crystal & system & functional & peak power factor with holes [μW/(cm K²)] \\
\hline
Th3P4-type Th3As4 & carriers: holes & a model fitted to full electron-phonon transport (PBEsol, on bands fitted to HSE06's, with spin-orbit coupling) & 24 \\